First-principles data

At the PET-OMat-S (machine-learned potential) level, TiSi2C3 [I-4m2] (+3% biaxial strain in the (001) plane) shows a ΔE vs. the undeformed cell of 19.14 meV per atom and a ⟨σ∥⟩ (tension positive) of 8.587 GPa.
According to non-SCC DFTB (tight binding), alpha-quartz SiO2 [P3121] (-1% biaxial strain in the (0001) plane) has a ΔE vs. the undeformed cell of 0.583 meV per atom and a ⟨σ∥⟩ (tension positive) of -0.784 GPa.
At the PET-OMat-S (machine-learned potential) level, PtS [P42/mmc] (-3% biaxial strain in the (001) plane) shows a ΔE vs. the undeformed cell of 14.52 meV per atom and a ⟨σ∥⟩ (tension positive) of -4.292 GPa.
According to r2SCAN meta-GGA, NaN3 [R-3m] (-0.8% biaxial strain in the (0001) plane) has a ΔE vs. the undeformed cell of 0.524 meV per atom and a ⟨σ∥⟩ (tension positive) of -0.381 GPa.
At the Tersoff (force field) level, diamond (carbon) (+2% (001) biaxial strain, out-of-plane dimension fixed) shows a ΔE vs. the undeformed cell of 16.41 meV per atom and a ⟨σ∥⟩ (tension positive) of 22.22 GPa.
According to DFT (PBEsol), CsBr₂F [P4/mmm] (under biaxial strain of +1% in the (001) plane) has a ΔE vs. the undeformed cell of 0.544 meV per atom and a ⟨σ∥⟩ (tension positive) of 0.293 GPa.
At the r2SCAN meta-GGA level, SiGe [P-6m2] (under biaxial strain of +3.6% in the (0001) plane) shows a ΔE vs. the undeformed cell of 33.93 meV per atom and a ⟨σ∥⟩ (tension positive) of 6.719 GPa.
According to PET-OMAD-S (machine-learned potential), zinc blende ZnS ([001], [110] shear strain component = +2.25%) has a ΔE vs. the undeformed cell of 1.418 meV per atom and a σ_shear of 1.060 GPa.
At the CHGNet 0.3.0 (machine-learned potential) level, nickel monoboride [Cmcm] (under biaxial strain of -2.4% in the (100) plane) shows a ΔE vs. the undeformed cell of 5.882 meV per atom and a ⟨σ∥⟩ (tension positive) of -4.695 GPa.
At the MACE-MPA-0 (machine-learned potential) level, 2H-SiC [P63mc] (-1.6% biaxial strain in the (11-20) plane) shows a ΔE vs. the undeformed cell of 9.259 meV per atom and a ⟨σ∥⟩ (tension positive) of -8.986 GPa.
According to LAK, GaBAs₂ [R3m] (under biaxial strain of -1.5% in the (0001) plane) has a ΔE vs. the undeformed cell of 5.668 meV per atom and a ⟨σ∥⟩ (tension positive) of -3.297 GPa.
At the DFT (PBE) level, zinc blende aluminum phosphide (under biaxial strain of +2% in the (001) plane) shows a ΔE vs. the undeformed cell of 6.285 meV per atom and a ⟨σ∥⟩ (tension positive) of 2.397 GPa.
At the PET-MAD-S 1.6 (machine-learned potential) level, zinc blende aluminum arsenide ([111] axis strained uniaxially by +2.25%) shows a ΔE vs. the undeformed cell of 4.480 meV per atom and a uniaxial stress (tension positive) of 2.773 GPa.
According to rigid-ion Morse (force field), magnesium zinc oxide (MgZnO₂) [P4/mmm] (under biaxial strain of +0.8% in the (110) plane) has a ΔE vs. the undeformed cell of 1.194 meV per atom and a ⟨σ∥⟩ (tension positive) of 2.519 GPa.
According to DFT (PBEsol), calcite (calcium carbonate) (under biaxial strain of +1.6% in the (0001) plane) has a ΔE vs. the undeformed cell of 2.451 meV per atom and a ⟨σ∥⟩ (tension positive) of 2.166 GPa.